When YCuAl (P-62m) is calculated with PET-MAD-S 1.6 (machine-learned potential), the volume is 19.2 Å³ per atom.
We ran LDA+SOC on WV3 (Fm-3m) and found that its volume is 13.2 Å³ per atom.
When MoCs2OBr5 (I4mm) is calculated with PET-OMat-S+D3(BJ) (machine-learned potential), the volume is 34.2 Å³ per atom.
We ran DFT (PBEsol) on Pt3La3Ge (P-1) (remark: doubtful: it relaxed to a cell whose proportions differ from the given one's by over 8%) and found that its volume is 23.1 Å³ per atom.